Simulation summary

* Al4In2P3Sb3 (space group P3m1, No. 156): r²SCAN minimum optical phonon frequency ω_min at the Γ point (imaginary modes negative) 34.79 1/cm
* AuPdSb (space group F-43m): GGA-PBEsol minimum optical phonon frequency ω_min at the Γ point (imaginary modes negative) 100.9 1/cm